tetragonal Ta₅Os₂Cu (I4/mmm) by DFT-PBE => volume per atom 16 Å^3/atom
hexagonal Sc₂Ir₃Ge (P6₃/mmc) by DFT-r2SCAN => crystal density 12.52 g/cm3, atomization energy per atom 6.46 eV per atom, N(EF) 0.515 per eV per atom
S18Cl2 (C2), anion: Cl, start: crystal by r2SCAN+D4 (remark: the crystal is unstable) => ΔE_rxn for hydrolytic decomposition yielding HCl -0.66 eV per H₂O
monoclinic CoPt₄SnSe₁₂ (C2/m) by DFT-r2SCAN => magnetic moment 0.0 μ_B/atom
Na2O (I4/mmm) by DFT-r2SCAN => magnetic moment 0.0 μ_B/atom
monoclinic KLiF₂ (C2/c) by DFT-HSE06 => theoretical bandgap 8.4 eV
SrNpF6 (P21/m) by DFT-r2SCAN => largest atomic magnetic moment 2.61 μB, magnetization 0.00 T, E(lowest non-FM order) − E(FM) -1 meV per magnetic atom
orthorhombic LiCuCr₂S₄ (Imma) by DFT-r2SCAN (remark: the magnetic order is undecided) => largest atomic magnetic moment 2.81 μB, magnetization 0.55 T, E(lowest non-FM order) − E(FM) 1 meV per magnetic atom
hexagonal Ni₂MnSe₃ (P6̄m2) by r2SCAN+rVV10 => volume per atom 17 Å^3/atom
CsBaSF (P4/nmm) by DFT-r2SCAN => r2SCAN electronic dielectric constant 3.29
Mn2Ni2AuSn2 (P-4m2) by DFT-r2SCAN => crystal density 9.26 g/cm3, energy relative to competing phases 83 meV atom⁻¹, atomization energy per atom 3.86 eV per atom, N(EF) 0.48 per eV per atom
FeVO4 (Imma) by r2SCAN+U => formation energy from the elements -2.0 eV per atom; vs expt.: FeVO4 (P-1): formation enthalpy -277.72 kcal/mol (298 K)
orthorhombic sodium triniobate (Pmmn) by DFT-r2SCAN => theoretical smallest direct band-gap energy Eg,dir 3.28 eV
SrCrCl4 (I4/mcm) by r2SCAN+U+rVV10 => formation energy from the elements -2.1 eV per atom
orthorhombic CoRuP (Pnma) by r2SCAN+rVV10 => magnetic moment 0.5 μ_B/atom
Ag6Ge (P63/m) by r2SCAN+rVV10 => G 22 GPa, elastic modulus (E) 63 GPa